{"formula": "Co3Ni2", "sg": "C2/m", "xc": "r2SCAN", "average nearest-neighbor distance at the 12-coordinate Co site [Å]": 2.468}
{"formula": "Fe2Pt3Co", "sg": "C2/m", "xc": "r2SCAN", "average nearest-neighbor distance at the 12-coordinate Co site [Å]": 2.676}
{"formula": "Co2Fe", "sg": "#15", "xc": "PBEsol", "average nearest-neighbor distance at the 12-coordinate Co site [Å]": 2.473}
{"formula": "CoAg4Sn", "sg": "#12", "xc": "r2SCAN", "average nearest-neighbor distance at the 12-coordinate Co site [Å]": 2.889}
{"formula": "CoNiCu8", "sg": "#10", "xc": "r2SCAN", "average nearest-neighbor distance at the 12-coordinate Co site [Å]": 2.517}